Computed values

compound; symmetry; method; remark; energy relative to the composition-weighted average of MgB2 and HfB2 in their P6/mmm forms [meV atom⁻¹]
HfMgB4; Immm; r2SCAN; doubtful: it includes the strain energy of another functional's geometry; 55.40